Q: What does r²SCAN+rVV10 give for TiNiPt2Al2 [Pm] (remark: doubtful: the average over energy may be far from the value at the Fermi level itself, and can even change the other way)?
A: The density of states within about 0.4 eV of the Fermi energy is 0.646 states/eV per atom.

Task: estimate the r²SCAN+SOC result for Ti5V7 [P-3m1].
Answer: density of states within about 0.4 eV of the Fermi energy 1.923 states/eV per atom

Task: estimate the r²SCAN+SOC result for ordered ScAs0.5Sb0.5 [P4/mmm].
Answer: density of states within about 0.4 eV of the Fermi energy 0.136 states/eV per atom

Q: What does MS-B86bl give for tantalum nitride (TaN) [P-62m]?
A: The density of states within about 0.4 eV of the Fermi energy is 0.112 states/eV per atom.

Task: estimate the WC result for La at the Sr position (LaSr) (next to 3 Au and 4 Cu) in Sr2AuCu [P21/m] (1 out of 16).
Answer: density of states within about 0.4 eV of the Fermi energy 0.542 states/eV per atom

Task: estimate the DFT-PBEsol result for β-molybdenum diboride [R-3m].
Answer: density of states within about 0.4 eV of the Fermi energy 0.293 states/eV per atom

Task: estimate the DFT-HSE06 result for AgCu8In3 [P3m1].
Answer: density of states within about 0.4 eV of the Fermi energy 0.243 states/eV per atom

Q: What does MS-PBEl give for the neutral Al vacancy (VAl) (next to 6 Al, 2 Rh and 4 W) in W2RhAl5 [P4/mmm] (32-atom supercell)?
A: The density of states within about 0.4 eV of the Fermi energy is 0.621 states/eV per atom.